{"formula": "a-GaZnO (Ga:Zn = 1:1)", "case": "Zn atom (neighbours O at 1.94, 1.94, 1.96 and 2.06 Å; nearest metal Ga at 2.91 Å; 4.58 Å from the defect) at an O vacancy holding one H (charge 0; as H on metal; the missing O was bonded to 1 Ga and 3 Zn; nearest metals Zn at 1.9 Å, Zn at 2.1 Å, Ga at 2.1 Å, Zn at 3.0 Å and Ga at 3.3 Å)", "xc": "HSE06 on r²SCAN geometries", "remark": "not checked against measurements; a learned potential made the glass; the structure isn't a minimum in HSE06; it may ionize in a larger cell; the isotropic part lacks core polarization; this form is never the stable one in HSE06", "⁶⁷Zn isotropic hyperfine parameter A_iso [MHz]": 34.5, "⁶⁷Zn hyperfine coupling Axx (smallest-magnitude principal value) [MHz]": 34.0, "intermediate-magnitude ⁶⁷Zn A-tensor principal component [MHz]": 34.5, "largest-magnitude ⁶⁷Zn A-tensor principal component [MHz]": 34.9}